low-density amorphous InGaZnO$_4$ (5.24 g/cm³), In atom (bonded to 5 O at 2.05 to 2.38 Å), quenched structure 2, no defects by HSE06 on r²SCAN geometries (remark: such values missed their lab check, which had only other elements; a learned potential made the glass) → ¹¹⁵In nuclear quadrupole coupling constant (C_Q) -241 MHz
a-SiO$_2$ with an OH site density of 4.1 sites/nm², bis(ethylcyclopentadienyl)ruthenium adsorbed on a full inhibitor layer of methanesulfonic acid (bound by MeSO3H + OH* → CH3SO3* + H2O; 3.4 per nm²), 10 Pa gas pressure, 1.45 nm² cell by transition-state theory on ωB97M-V//r²SCAN+rVV10 (remark: not checked against measurements; one patch of a glass that a learned potential made; the slab has a lower form; with estimated vibrations) → log10 of the equilibrium fractional coverage of the molecular (non-dissociated) precursor state at 250 °C, ignoring its reactions -6.8
gas-phase dissociative electron attachment e⁻ + Mo(iPrCp) → Mo⁻ + iPrCp by B2GP-PLYP-D3(BJ)//ωB97X-D3(BJ) (remark: not checked against measurements) → thermochemical threshold at 0 K 1.87 eV
bond scission of adsorbed SiHF$_3$ that gives SiF$_3$* and H* on iridium (111) by harmonic transition-state theory on RPBE//rev-vdW-DF2 (remark: the path may rise further; it probably has a faster way to split; only an estimate, as no saddle converged) → log10 of the backward rate constant in site⁻¹ s⁻¹ at 300 °C and unit coverages 2.2, log10 of the reactive sticking coefficient at 300 °C -4.4
zincblende InP in F-43m, H$_\text{P}$ center, charge state +2, off-center H, free-carrier scattering neglected, defect concentration 1×10²⁰ cm⁻³ by HSE06 (partly with r²SCAN force constants) + T-matrix and Boltzmann transport (remark: the same calculation in r2SCAN missed its lab check on dopants that give free carriers; the defect's scattering is probably a little low) → LTC at room temperature with the defect modelled solely by changes in interatomic force constants 15.8 W m⁻¹ K⁻¹
an extra Zn atom in hydrogenated amorphous silicon nitride (SiN:H) with 20% H, charge 0, mean over cells by HSE06 on r²SCAN geometries (remark: not checked against measurements; the glass is a bond-switching model; a lower path may be missing; the guest binds to a flaw of the glass in some cells) → E$_m$ (10 Å, from lowest-energy site) 2.38 eV
tBuCOOH adsorbed on amorphous HfO2 with 6.7 OH per nm², not dissociated, surface concentration 0.84E14 cm-2 by r²SCAN+rVV10 (remark: one small patch, and a learned potential made the glass; at best metastable, as a reacted form is lower in r2SCAN+rVV10) → energy cost of deforming the surface to its adsorbed geometry 0.30 eV, molecular deformation energy on adsorption 0.21 eV, interaction energy between the deformed adsorbate and the deformed surface -2.09 eV, nonlocal correlation contribution to the adsorption energy (dispersion) -0.51 eV
the gas-phase dissociative electron attachment e⁻ + Al(allyl) → Al⁻ + allyl by CCSD(T)//ωB97X-D3(BJ) (remark: not checked against measurements) → thermochemical threshold at 0 K 2.22 eV
anatase TiO2 in I41/amd, F on O's site next to Mg on Ti's site, charge -1 by r2SCAN meta-GGA (remark: such values missed their lab check, which had only other elements) → mean initial-state Ti 2p binding energy shift of 2 atoms at 2.4 Å from the defect centre, relative to the pristine crystal -0.21 eV, mean initial-state Ti 2p binding energy shift of 3 atoms at 3.9 Å from the defect centre, relative to the pristine crystal -0.27 eV
C-doped monoclinic Hf$_{0.5}$Zr$_{0.5}$O$_2$ (P21/c) with 12.5% of cation sites substituted, fully relaxed, single Hf$_{14}$Zr$_{14}$C$_4$O$_{64}$ SQS by DFT-LDA (remark: not checked against measurements) → min(a$_{pc}$, b$_{pc}$, c$_{pc}$) 5.084 angstrom, intermediate pseudocubic lattice parameter 5.137 angstrom, pseudocubic long-axis length 5.275 angstrom
HfO$_2$ (polar orthorhombic Pca2₁) doped with Ba on 9.38% of the cation sublattice and charge-balanced by vacancies on 4.69% of O sites, fully relaxed, single Hf$_{29}$Ba$_3$O$_{61}$ SQS by r2SCAN meta-GGA (remark: not checked against measurements; a more distorted form of the stress-free polar phase is lower) → calculated bandgap energy (counting any defect levels) 4.02 eV
non-crystalline silicon oxycarbide containing 9 atom % C but no H (simulation cell Si$_{42}$C$_{10}$O$_{64}$), one N2 molecule, at the transition state in the bottleneck of one simulation cell, within a ring of 7 Si and 7 O, centered 2.31 Å from the nearest atom of the unperturbed glass, shortest contact N···O 2.52 Å by r²SCAN+rVV10 (remark: the glass is a bond-switching model; for the intact gas, which may also react with the glass) → highest harmonic vibrational wavenumber of the guest in the rigid glass 2490 cm⁻¹, 2nd highest harmonic vibrational wavenumber of the guest in the rigid glass 290 cm⁻¹, ω$_{harm}$ of the guest (3rd highest mode, fixed host) 260 cm⁻¹, rigid-host harmonic frequency ω of guest mode 4 (in descending order of frequency) 210 cm⁻¹, rigid-host harmonic frequency ω of guest mode 5 (in descending order of frequency) 190 cm⁻¹